Calculated properties

Q: What does rev-vdW-DF2 give for the reaction cyclo[CH(SiI)CHCHCHCH]* → cyclo[CH(Si)CHCHCHCH]* + I* on Si-terminated NbSi2(10-12) (remark: this method missed its lab check)?
A: The Ea from the adsorbed reactant is 0.47 eV.

Task: estimate the rev-vdW-DF2 result for Al(CH3CH(CH2)CH3)3Cl adsorbed on the Al-terminated Al3Ti(110) surface.
Answer: shortest adsorbate-to-substrate Cl–Al bond distance 2.36 angstrom, max. Al-C bond length (adsorbate) 2.04 angstrom, length of the longest C-C bond within the adsorbed species 1.55 angstrom and r(Al–Cl) within the adsorbate 2.41 angstrom

Q: What does GGA-PBEsol give for Mo (Im-3m, No. 229) (under (123)[-1-11] shear, all other stress components relaxed) (remark: not checked against measurements)?
A: The shear strain (engineering) at peak stress is 17.5 %.

Task: estimate the PBE0-D3(BJ)//ωB97X-D3(BJ) result for gaseous RuHF3⁻ (quartet, anion of: trifluorohydridoruthenium).
Answer: electronic spin-state splitting E_doublet − E_quartet 0.48 eV

Task: estimate the ωB97M-V//ωB97X-D3(BJ) result for gaseous CH3CF2CF2 (remark: not checked against measurements).
Answer: adiabatic IE 8.44 eV

Q: What does r²SCAN-D4//PBE0-D3(BJ) give for the gas-phase reaction TeMe(NEt2) → TeMe + NEt2 (remark: not checked against measurements; spin-orbit coupling is treated only roughly)?
A: The bond dissociation enthalpy (BDE) at 298 K is 142.0 kJ mol⁻¹.

Task: estimate the ωB97M-V/SMD//B3LYP-D4 result for aqueous-phase Si–N bond cleavage by H2O, aided by F⁻, in the SiN_x model cluster Si(OH)3-NHSiH3 (direct mechanism with no adduct intermediate, 3 additional explicit waters, etchant concentration 1 mol/L) (remark: this method missed its lab check; ωB97M-V's Si-N barriers are far below those from measured etch rates).
Answer: in vacuo electronic energy contribution to the free energy of activation at 25 °C -22.6 kJ mol⁻¹, continuum solvation component of the Gibbs free energy barrier at 25 °C 41.8 kJ mol⁻¹, ΔZPE term of the free-energy barrier ΔG‡ at 25 °C 2.7 kJ mol⁻¹, thermal enthalpy component of the free energy barrier at 25 °C -0.9 kJ mol⁻¹ and entropy term (-TΔS) of the free energy barrier at 25 °C 54.0 kJ mol⁻¹

Task: estimate the ωB97M-V//r²SCAN+rVV10 result for H2O2/a-InGaZnO4, clean amorphous surface (undissociated, 0.86 molecules/nm²) (remark: not checked against measurements; one small patch, and a learned potential made the glass; at best metastable, as a reacted form is lower in r2SCAN+rVV10).
Answer: Ead (negative values indicate attraction to the surface) -1.38 eV

Q: What does HSE06 + Boltzmann transport with a constant mean free path give for Bi3Se4 (R-3m, No. 166) (r2SCAN-relaxed structure) (remark: not checked against measurements; without dispersion, so weakly bound layers or chains may lie too far apart)?
A: The [ρ(B) − ρ(0)]/ρ(0) (orbital, B ⊥ J, mean of three axes, Bλ = 100 T nm) is 2.1 %, the [ρ(B) − ρ(0)]/ρ(0) (orbital, B ⊥ J, mean of three axes, Bλ = 1000 T nm) is 51 %, the longitudinal orbital MR (three-axis average, field × mean free path = 100 T nm) is 1.5 % and the longitudinal orbital MR (three-axis average, field × mean free path = 1000 T nm) is 31 %.

Q: What does r²SCAN+rVV10//rev-vdW-DF2 give for the reaction Ru(CH3NC(CH3)NCH2)(Me-amd)* → Ru(Me-amd)* + CH3NC(CH3)NCH2* on Al-terminated RuAl(100) (Me-amd: N,N'-dimethylacetamidinate) (remark: this method puts whole depositions too far uphill)?
A: The ΔE of reaction with adsorbates at infinite separation is 0.64 eV.

Task: estimate the HSE result for rhenium incorporated on the lanthanum sublattice (Re(La)) in A-La2O3 (remark: spin-orbit coupling matters here, and is left out; less sure for a partly filled d or f shell; r2SCAN misplaces the host's 4f levels; the host's gap may be too narrow).
Answer: (4+/3+) defect level above the top of the valence band 1.74 eV, (4+/3+) defect level below the bottom of the conduction band 3.54 eV, (3+/2+) defect level above the top of the valence band 2.52 eV, (3+/2+) defect level below the bottom of the conduction band 2.76 eV, (2+/0) defect level above the top of the valence band 3.16 eV and (2+/0) defect level below the bottom of the conduction band 2.12 eV

Q: What does r²SCAN give for an O atom (bonded to 3 Ga; 3.81 Å from the defect) at an O vacancy holding one H (charge -1; as H on metal; the missing O was bonded to 4 Ga; nearest metals Ga at 1.9 Å, Ga at 2.1 Å, Ga at 2.2 Å, Ga at 2.3 Å and Ga at 3.2 Å) in amorphous Ga2O3 (remark: such values missed their lab check; a learned potential made the glass; metals trap two of the electrons, and in HSE06 such forms are almost never as stable as charge +1)?
A: The ¹⁷O quadrupole coupling constant (C_Q) is 5.95 MHz and the electric-field-gradient (EFG) asymmetry η is 0.35.

Task: estimate the rev-vdW-DF2 result for pseudomorphic aluminum on tantalum (100) (remark: the same calculation in r2SCAN+rVV10 missed its lab check on wetting).
Answer: formation energy per atom of monolayer 1 relative to the unstrained bulk metal (negative = wetting) -1.23 eV, energy cost per atom of growing monolayer 2 from strain-free bulk metal 0.18 eV, energy cost per atom of growing monolayer 3 from strain-free bulk metal -0.13 eV, difference in surface energy between the 1 ML-covered and clean substrate, film atoms referenced to the bulk metal -1.81 J/m2, Eb(1 ML) = (E_slab + N E_atom − EML/slab)/N 4.57 eV and energy per atom to bury the first monolayer beneath the top substrate layer 1.41 eV

Task: estimate the r²SCAN-D4/SMD//B3LYP-D4 with no outer waters and a literature proton hydration energy result for the proton dissociation step [MoF(H2O)5]^2+ <=> [MoF(OH)(H2O)4]^+ + H^+ in water (remark: the same calculation in ωB97M-V/SMD missed its lab check; the method's mean absolute error on like measurements is 4.0 log units).
Answer: acid ionization constant (pK_a) at 25 °C 1.9

Task: estimate the CCSD(T)//ωB97X-D3(BJ) result for the gas-phase dissociative electron attachment e⁻ + SiH3(NHMe) → SiH3⁻ + NHMe (remark: not checked against measurements).
Answer: 0 K thermochemical threshold energy 2.70 eV

Task: estimate the transition-state theory on optB88-vdW//r²SCAN+rVV10 (no better than guessing on published processes) result for the initial uptake of bis(ethylcyclopentadienyl)ruthenium after the inhibitor butylphosphonic acid (100 Pa; a full layer wherever it stays) on bare ruthenium(0001) versus amorphous HfO2, OH coverage 6.7 nm⁻² (gas-phase precursor at a pressure of 10 Pa) (remark: r2SCAN+rVV10 missed its lab check on sticking probabilities; first steps on ideal surfaces, not a film's selectivity; one patch of a glass that a learned potential made; this approach missed its lab check on selectivity; uptake on HfO2 is rough; uptake on Ru(0001) may be too low).
Answer: decadic logarithm of the uptake rate ratio r(Ru(0001))/r(HfO2) at 150 °C -56.4 and decadic logarithm of the uptake rate ratio r(Ru(0001))/r(HfO2) at 250 °C -45.6

Q: What does r²SCAN give for an In atom (with a share of the trapped electrons; neighbours O at 2.08, 2.14 and 2.23 Å; nearest metal In at 2.83 Å; 1.76 Å from the defect) at an O vacancy (charge 0; the missing O was bonded to 3 In; nearest metals In at 1.8 Å, In at 1.9 Å, In at 2.7 Å, Zn at 3.0 Å and Zn at 3.3 Å) in indium zinc oxide (amorphous, 1 In per 1 Zn) (remark: a learned potential made the glass)?
A: The gain ΔNs in sphere-integrated s-state occupation, referenced to the same atom in the defect-free system is 0.10.

Task: estimate the rev-vdW-DF2 on r²SCAN+rVV10 geometries result for the reaction Si-CH3 + H2O → Si-OH + CH4 of one molecule with one Si-CH3 bond in amorphous organosilicate dielectric (SiCOH) averaging 0.67 methyl groups per silicon atom (simulated as Si27C18O45H54) (lowest of all such bonds tested) (remark: barely checked against measurements; the glass is a bond-switching model; probably about 0.2 eV too low, to judge by coupled cluster on molecules).
Answer: energy of the transition state with respect to the separated reactants (free molecule and glass) 1.59 eV

Task: estimate the HSE06 on r²SCAN+rVV10 geometries result for La-substituted wurtzite AlN (8.33% cation-site substitution) (cell relaxed to zero stress, single Al44La4N48 SQS, lowest-energy polarization inversion path found with no imposed uniformity, 48 f.u.).
Answer: calculated Eg (at the transition state) 4.0 eV

Task: estimate the HSE06 on r²SCAN geometries result for a Ga atom (bonded to 4 O at 1.84 to 1.85 Å) in amorphous multicomponent oxide with In, Ga and Zn cations in a mole ratio of 5:1:3 (non-defective cell, melt-quench realization 1) (remark: such values missed their lab check; a learned potential made the glass).
Answer: ⁷¹Ga C_Q 18.1 MHz

Q: What does HSE06-D3(BJ)//r²SCAN+rVV10 give for the reaction H* + H* → H2(g) (recombinative desorption) at the two atoms of one dimer (Si-H and C-H) on H/Si(001)-(2×1) (surface cell area 2.36 nm²) (remark: not checked against measurements)?
A: The E_rxn to fully separated products is 2.39 eV, the pre-desorption reaction energy (to adsorbed products) is 2.33 eV and the desorption energy of the volatile product is 0.06 eV.

Q: What does ωB97M-V//ωB97X-D3(BJ) give for the gas-phase ion-pair formation e⁻ + MoCp2F2 → MoCpF2⁺ + Cp⁻ + e⁻ (remark: not checked against measurements; a ground state's spin is unsure)?
A: The 0 K thermochemical threshold energy is 7.80 eV.

Q: What does ωB97M-V/C-PCM//B3LYP-D4 give for the attack of H3PO4(aq) that breaks the Si–N bond of Si(NH2)2F-NHSiH3 (a cluster representing silicon nitride) (microsolvated by 2 extra waters, 1 mol/L etchant, associative route) (remark: this method missed its lab check; the change with temperature is unreliable; probably overstates the barrier, as another protonated group would leave first; ωB97M-V's Si-N barriers are far below those from measured etch rates)?
A: The log10 of the reaction rate per bond in 1/s from the Eyring equation at 80 °C with 1 M etchant is 9.3 and the log10 of the reaction rate per bond in 1/s from the Eyring equation at 160 °C with 1 M etchant is 8.8.

Task: estimate the ωB97X-D3(BJ) result for the product complex of the gas-phase reaction HfCpCl3 + Si(OSiH3)3 → HfCpCl2 + SiCl(OSiH3)3 (doublet; second reactant: a molecular model of an E′ centre, which is a threefold Si with an unpaired electron; surface modeled: silica).
Answer: net spin population on the first reactant fragment 0.89

Task: estimate the GGA-PBEsol result for wurtzite GaN with La on 8.33% of the cation sites ((0001) film at -1% biaxial strain, one quasi-random Ga44La4N48 cell) (remark: not checked against measurements).
Answer: √(C33^D/ρ) 7.31 km/s

Q: What does r²SCAN give for an O vacancy holding one H in amorphous In-Zn oxide (In:Zn = 5:1) (charge -1, with H bonded to In at 1.75 Å, In at 2.21 Å, and 2.79 Å from the nearest O) (remark: a learned potential made the glass; this method's wavenumbers just missed their lab check)?
A: The frequency of the highest harmonic H mode is 1626 cm-1 and the net atomic charge of H from Bader analysis is -0.42 e.

Task: estimate the optB88-vdW//r²SCAN+rVV10 result for the reaction C5H9O2* + H* → tBuCOOH at a full inhibitor layer of pivalic acid (bound by tBuCOOH + OH* → C5H9O2* + H2O; 2.8 per nm²) on a-SiO2 (4.1 OH/nm²) (1.45 nm² surface unit cell) (remark: r2SCAN+rVV10 missed its lab check on layers' densities and losses; an approximate top, which may be no true saddle; an unconfirmed saddle; one patch of a glass that a learned potential made; the saddle covers only part of the step; the slab has a lower form).
Answer: energy barrier to reaction 1.10 eV

Q: What does HSE06 on r²SCAN geometries give for an O atom (bonded to 2 In and 2 Zn at 1.98 to 2.24 Å) in amorphous In-Ga-Zn oxide (In:Ga:Zn = 1:1:2) (defect-free, quenched sample 6) (remark: such values missed their lab check; a learned potential made the glass)?
A: The ¹⁷O quadrupole coupling constant (C_Q) is 4.02 MHz.

Q: What does RPBE//r²SCAN+rVV10 give for the etch step (*Si)SiF3 + F(g) → *Si• + SiF4(g) (F• breaking the last Si-Si back bond; once the site has reacted with 2 F2) on Si(100) 2×1 with both atoms of every dimer bearing one F (surface unit cell of 1.18 nm²) (remark: not checked against measurements; its electronic state is in doubt)?
A: The ΔE_rxn (separated reactants → adsorbed products, before desorption) is -4.82 eV and the energy to desorb the gaseous product is -0.28 eV.

Q: What does r²SCAN give for a monolayer of NbOBr2 isostructural with NbOI2 (at -2% strain along the halogen-bridged axis with the other axis held, relaxed from a polar start) (remark: not checked against measurements)?
A: The 2D stress along the metal-oxygen chain axis (positive if tensile) is -0.09 N/m and the 2D stress along the halogen-bridged axis (positive if tensile) is -1.52 N/m.

Q: What does ωB97M-V//ωB97X-D3(BJ) give for gaseous ZnH(NEtMe) (name: (ethylmethylamido)hydridozinc) (remark: not checked against measurements)?
A: The ionisation energy (vertical) is 7.65 eV and the adiabatic IE is 7.44 eV.

Q: What does r²SCAN give for Y2Zn17 (R-3m, No. 166) (r2SCAN-relaxed structure)?
A: The ballistic conductance per unit area across the (0001) plane is 0.387 ×10¹⁵ S/m², the ballistic conductance per unit area across the (10-10) plane is 0.380 ×10¹⁵ S/m², the ballistic conductance per unit area across the (11-20) plane is 0.375 ×10¹⁵ S/m² and the ballistic conductance per unit area across the (10-11) plane is 0.387 ×10¹⁵ S/m².